PBEsol on HSE06 geometries gives a substitutional Co atom in cubic C [Fd3̄m] (charge -2, spin 3/2, about Td symmetry, nucleus: C with 4 C at 1.54 Å, 4.62 Å from the atom with the most spin, mean of 4 alike) a carbon-13 contact hyperfine coupling of 2.93 MHz, a ¹³C anisotropic hyperfine parameter b (A∥ = a + 2b) of 0.14 MHz and a spin density integrated over the atom's Voronoi cell of 0.002 electrons. DD-PBE0 on HSE06 geometries predicts that a C vacancy paired with vanadium at the Si position in 4H-SiC [P6₃mc] (4H polytype, charge +2, spin 1/2, on the hexagonal site of C and the quasi-cubic site of Si, about Cs symmetry, nucleus: C with 3 Si at 1.88 to 1.90 Å and 1 V at 1.93 Å, 1.93 Å from the atom with the most spin, mean of 2 alike) has a carbon-13 contact hyperfine coupling of -16.1 MHz, a ¹³C anisotropic hyperfine parameter b (A∥ = a + 2b) of -1.79 MHz and a spin density integrated over the atom's Voronoi cell of -0.034 electrons.